First-principles data

formula; space group; case; functional; remark; result
HfF4 bulk; C2/c; etch reaction HfF4(s) + 2 HBr(g) → HfF2Br2(g) + 2 HF(g); HSE06-D3(BJ)//r2SCAN+rVV10; only r2SCAN+rVV10 has a lab check's verdict; ΔE_overall per atom removed 2.60 eV
Al-terminated D513 Cu2Al3(0001) with a flat, clean surface; -; cut with its top layer 0.95 Å above the next (Cu) layer, primitive surface cell; LAK + Boltzmann transport; the same calculation in r2SCAN missed its lab check on pure metals; "1 - p (0 for a specular surface) 0.505; resistivity size-effect coefficient per surface, Δρ × t, thick-film limit 14.67 μΩ cm nm; pre-relaxation diffuseness 1 - p of electron scattering (0 if perfectly specular) 0.505; surface-scattering contribution to the resistivity–thickness product per surface, thick-film limit, for fully diffuse scattering (p = 0) 29.04 μΩ cm nm"
gas-phase reaction WCl5 + Si(OCH3)(OSiH3)3 → W(CH3O)Cl4 + SiCl(OSiH3)3; -; "second reactant: a molecular model of a methoxy group; surface modeled: silica"; CCSD(T)//ωB97X-D3(BJ); "not checked against measurements; strong spin-orbit coupling is left out"; molar reaction enthalpy ΔrH at T = 298 K -28.4 kJ/mol
Si-H-terminated α-cristobalite SiO2(101) (4.9 groups/nm²); -; reaction Si-H* + MoCl5 → Si-Cl* + MoHCl4, 1.63 nm² cell; optB88-vdW//r2SCAN+rVV10; r2SCAN+rVV10 missed its lab check on barriers; "ETS − EIS, with the adsorbed state as initial state (IS) 0.88 eV; saddle-point energy relative to the isolated reactants 0.29 eV"
O_i in a-InGaZnO4 (quench rate 3 K/ps); -; at a site where it rests at charge 0 as a peroxide ion, with O bonded to Zn at 2.08 Å, Ga at 2.20 Å, Zn at 2.21 Å, and O bonded to Ga at 1.93 Å, In at 2.20 Å; r2SCAN; "a learned potential made the glass; not checked against measurements, and a related check on crystals missed; a single hole may be bound too weakly; one site in one model"; effective correlation energy U_eff 0.30 eV
a-InZnO (In:Zn = 1:3); -; "O atom (bonded to 4 Zn; 3.61 Å from the defect) at interstitial H (charge +1; as a hydroxyl; nearest metals Zn at 2.5 Å, Zn at 2.5 Å, Zn at 2.5 Å, Zn at 2.6 Å and Zn at 2.7 Å)"; LAK on r2SCAN geometries; "such values missed their lab check; a learned potential made the glass"; C_Q(¹⁷O) 3.48 MHz
bromellite (beryllia); -; point defect La_Be, with the pure elements as reservoirs; rev-vdW-DF2 with HSE06 band edges; not checked against measurements; "defect formation energy E^f for a mid-gap Fermi level 6.12 eV; ground-state defect charge for EF − EV = Eg/2 1 e"
an isolated pair of neutral Kr and In atoms; -; lowest electronic state found; scalar-relativistic r2SCAN; -; "energy difference ΔE between the second-lowest and lowest electronic configurations found at a separation of 0.8 Å 0.41 eV; energy difference ΔE between the second-lowest and lowest electronic configurations found at a separation of 2.8 Å 0.97 eV; energy difference ΔE between the second-lowest and lowest electronic configurations found at a separation of 3 Å 0.70 eV; energy difference ΔE between the second-lowest and lowest electronic configurations found at a separation of 3.25 Å 0.44 eV; energy difference ΔE between the second-lowest and lowest electronic configurations found at a separation of 3.5 Å 0.27 eV"
W(CO)6 adsorbed on H-terminated Si(100)-(2×1) with one H per dimer atom; -; coverage 0.85 per nm², intact; RPBE-D3//r2SCAN+rVV10; not checked against measurements; E_slab+ads − E_slab − E_ads,free -0.41 eV
ion-pair production in the gas phase (e + SnH2(OH)2 → SnH(OH)2⁺ + H⁻ + e); -; -; r2SCAN-D4//ωB97X-D3(BJ); not checked against measurements; thermodynamic threshold (T = 0 K) 9.98 eV
bare NiAl(110); -; "surface Ni atom (bonded to 6 Al and 4 Ni, and to Cl of the adsorbate; 0.2 Å below the adsorbate-free surface's top heavy atom; one of 2 alike) beside reacted SiMeCl3 (split into CH3Cl2Si (on Ni) and Cl (on Al and Ni)), coverage 1.08 per nm²"; r2SCAN ΔSCF on r2SCAN+rVV10 geometries; "its lab check passed, but had no case like this; other products may be lower"; "binding energy of the Ni 2p3/2 photoemission line (zero at the Fermi level, calibrated using one measured line) 852.45 eV; Ni 2p3/2 core-level shift with respect to the substrate line -0.42 eV; initial-state Ni 2p3/2 chemical shift referenced to the substrate signal -0.38 eV; final-state component of the Ni 2p3/2 CLS (referenced to the substrate line) -0.04 eV"
zinc-blende GaAs; F-43m; interstitial N; HSE06; "a lower state may be missing; spin-orbit coupling matters here, and is left out; this method missed its lab check"; "(-1/0) thermodynamic transition level above the valence band edge 0.83 eV; (-1/0) thermodynamic transition level below the conduction band edge 0.53 eV"
H2 on the 0.25 ML fcc-O (2×2) precovered Ir(111) surface; -; coverage 0.98 per nm², reacted: split into 2 × H (on Ir), 1 H-H bond opened; rev-vdW-DF2; not checked against measurements; reactive adsorption energy from the gas (negative if exothermic) -0.68 eV
alpha-aluminium oxide; R-3c, No. 167; F_O-V_O pair, charge 0, spin 1/2, about C1 symmetry, nucleus: F with 3 Al at 1.77 to 2.07 Å, part of the defect, 2.53 Å from the atom with the most spin; HSE06; -; "∫(ρ↑ − ρ↓) dV over the atom's Voronoi cell 0.087 electrons; net s-electron spin within the atom's projector augmented-wave sphere 0.011 electrons; atomic p spin population ρp (PAW sphere) 0.029 electrons"
one Sb atom on a free-standing 1H-WSe2 sheet with an O impurity on one Se site of the upper surface; -; -; r2SCAN+rVV10; this method missed its lab check; "Eb at the lowest-energy site, relative to the free atom (positive = bound) 0.39 eV; relative energy of the permeation transition state (reference: isolated atom) 4.92 eV; energy at the most stable site relative to bulk Sb 2.40 eV; energy of the penetration transition state referenced to bulk Sb 7.71 eV; most favourable site energy, adatom on the perfect sheet taken as zero -0.14 eV; energy at the top of the pass-through path measured from the adatom state on the pristine monolayer 5.17 eV"
pair of neutral Cl and Cd atoms in vacuum; -; lowest electronic state found, spin-unrestricted; scalar-relativistic r2SCAN; -; "expectation value of S² at a separation of 0.25 Å 0.75; expectation value of S² at a separation of 0.3 Å 0.76; expectation value of S² at a separation of 0.35 Å 0.76; expectation value of S² at a separation of 0.4 Å 0.75; expectation value of S² at a separation of 0.5 Å 0.76; expectation value of S² at a separation of 0.6 Å 0.75"
Rh(111) under 3% of biaxial compression; -; -; PBEsol; -; d-band center of surface-layer Rh relative to the Fermi level -2.06 eV
scission of surface-bound CHCC into surface-bound CH and C2 on W(110); -; -; RPBE//rev-vdW-DF2; not checked against measurements; reaction energy for separately adsorbed reactants and products -1.31 eV
gas-phase silylation Ni(CH2CHCH2)Cp + SiH4 → Ni(CH2CHCH2)(SiH3) + CpH; -; -; r2SCAN-D4//ωB97X-D3(BJ); "not checked against measurements; the saddle lies below the separated products; part of the path wasn't followed, so the barrier may be higher"; 298 K activation enthalpy for the singlet channel measured from the separated-reactant asymptote 89.6 kJ/mol
non-crystalline MoO3 bearing 4.1 surface OH per nm² as a stand-in for the native oxide of Mo metal in comparison with non-crystalline SiO2 bearing 4.1 surface OH per nm²; -; initial uptake of (cyclopentadienyl)trimethoxohafnium with no inhibitor, precursor at 10 Pa; transition-state theory on r2SCAN+rVV10 (no better than guessing on published processes); "this method missed its lab check on sticking probabilities; first steps on ideal surfaces, not a film's selectivity; one patch of a glass that a learned potential made; the slab has a lower form; this approach missed its lab check on selectivity; uptake on oxidised Mo is rough"; "log₁₀(r(oxidised Mo)/r(SiO2)), T = 150 °C 0.0; log₁₀(r(oxidised Mo)/r(SiO2)), T = 250 °C 0.0; log₁₀(r(oxidised Mo)/r(SiO2)), T = 350 °C 0.1"
perovskite SrTiO3 with 2 La for Sr and 2 Sc for Ti in 8 formula units; -; one quasi-random cell, stress-free, space group Cc, pseudocubic axes a ≤ b ≤ c; PBEsol on r2SCAN+rVV10 geometries; not checked against measurements; "site-averaged aa component of the La Born effective charge tensor 4.07 e; ⟨Z*bb⟩ of La 4.07 e; average Born effective charge of La along the c axis 4.34 e; site-averaged aa component of the Sr Born effective charge tensor 2.60 e; ⟨Z*bb⟩ of Sr 2.60 e; average Born effective charge of Sr along the c axis 2.53 e"
the second transition state in the aqueous cleavage of the Si-N bond of Si(OSiH3)(NH2)2-NHSiH3 (a cluster model of silicon oxynitride) by F⁻; -; "3 further explicit waters, etchant at 1 mol/L, associative path; at this point: H transfer"; B3LYP-D4/C-PCM; -; "silicon–nitrogen separation along the bond to the leaving group 1.934 angstrom; magnitude of the imaginary wavenumber 860 1/cm"
gaseous Y(iPr)Cl2; -; -; PBE0-D3(BJ); -; "d(Y-C), centre to ligand 2.266 angstrom; d(Y-Cl), centre to ligand 2.460 angstrom; intrinsic atomic orbital partial charge on the central yttrium 1.22 e; net atomic charge of the central yttrium atom by Bader partitioning 2.05 e"
stack of 5 WS2 monolayers arranged as AbA BaB AcA CbC BcB; -; sites lettered from the bottom, anions in capitals; r2SCAN+rVV10; not checked against measurements; "valence-band maximum (VBM) at Γ vs. vacuum above the slab -5.366 eV; layer 1 contribution to the VBM (layers counted from the bottom) 2 %; layer 2 contribution to the VBM (layers counted from the bottom) 12 %; layer 3 contribution to the VBM (layers counted from the bottom) 35 %; layer 4 contribution to the VBM (layers counted from the bottom) 40 %; layer 5 contribution to the VBM (layers counted from the bottom) 11 %"
TaCl5 on defective single-layer MoS2 (unsupported), with 1 in 16 S sites of the top S layer vacant; -; coverage 0.72 per nm², intact; r2SCAN+rVV10; -; "net charge of the adsorbed species by Bader partitioning -0.04 e; vacuum level shift upon adsorption -0.03 eV"
polar orthorhombic (Pca21) Hf0.5Zr0.5O2 with Gd on 6.25% of the cation sites and F on 3.12% of the anion sites; -; stress-free, one quasi-random Hf15Zr15Gd2O62F2 cell, uniform polarization reversal through the tetragonal structure; r2SCAN+rVV10; -; "mean distance moved by the anions relative to the cations 0.564 angstrom; effective anion charge averaged over the switching path -1.89 e"
amorphous HfO2 with 6.7 OH per nm²; -; "reaction Hacac → acac* + H* (by O-H scission; Hacac = acetylacetone (enol)), 1.19 nm² cell, gas at 10 Pa"; transition-state theory on rev-vdW-DF2//r2SCAN+rVV10; "this method missed its lab check on sticking probabilities; one patch of a glass that a learned potential made; the product can fall back, so it assumes a further step that takes 1 s; with estimated vibrations"; "log10 of the net turnover frequency in s⁻¹ at 150 °C, neglecting competing reactions -2.7; log10 of the net turnover frequency in s⁻¹ at 250 °C, neglecting competing reactions -4.9; log10 of the net turnover frequency in s⁻¹ at 350 °C, neglecting competing reactions -6.4; log10 of the net turnover frequency in s⁻¹ at 450 °C, neglecting competing reactions -7.4"
the reaction SiF* → F* + Si* on Si-terminated tetragonal WSi2(112); -; -; rev-vdW-DF2; the surface itself rearranges; "fluorine-silicon distance in the activated complex (bond being broken) 1.79 angstrom; imaginary frequency of the transition state (magnitude, rigid slab) 167 1/cm; net adsorbate charge at the transition state from Bader analysis -0.28 e; ZPE(TS) − ZPE(reactant state) -0.04 eV"
gas-phase dissociative electron attachment e⁻ + tBuNHNH2 → tBu⁻ + N2H3; -; parent molecule: tert-butylhydrazine; B2GP-PLYP-D3(BJ)//ωB97X-D3(BJ); not checked against measurements; thermodynamic threshold (T = 0 K) 2.79 eV
an isolated pair of neutral Li and Hg atoms; -; lowest electronic state found, classical scattering by the repulsive part of the potential, Li striking Hg at rest, by laboratory energy; scalar-relativistic r2SCAN; not checked against measurements; "nuclear contribution to the stopping cross section at 103 eV 15.7 eV Å²; nuclear contribution to the stopping cross section at 310 eV 24.9 eV Å²; nuclear contribution to the stopping cross section at 1035 eV 37.0 eV Å²; nuclear contribution to the stopping cross section at 3104 eV 46.9 eV Å²"
CH2CH(ads) → CH2C(ads) + H(ads) on the Pt(111) surface; -; -; harmonic transition-state theory on r2SCAN+rVV10//rev-vdW-DF2; the same calculation in rev-vdW-DF2 missed its lab check on barriers; "log10 of the forward rate constant in s⁻¹ at 200 °C 10.3; log10 of the forward rate constant in s⁻¹ at 300 °C 10.8; log10 of the forward rate constant in s⁻¹ at 400 °C 11.2; log10 of the reverse rate coefficient in s⁻¹ per surface site at 300 °C, for unit coverages of the reacting species 5.9"
4H-silicon carbide; -; point defect Au_i, in its lowest form at each charge; DD-r2SCAN; not checked against measurements; "relaxation volume in charge state -1 with the Fermi level at the valence band maximum 21.1 Å³; relaxation volume in charge state -1 with the Fermi level at the conduction band minimum 20.6 Å³; strain derivative of the defect formation energy, dE_f/dε, for biaxial tension in the (001) plane, q = -1, EF at the VBM -434 meV/%; lowest slope of formation energy vs. tensile strain among defect orientations, uniaxial stress along [100], charge -1, Fermi level at the valence band maximum -177 meV/%; strain coefficient of the formation energy (tension positive) for uniaxial loading along [100] with free lateral relaxation, most positive over orientations, charge -1, Fermi level at EV -171 meV/%"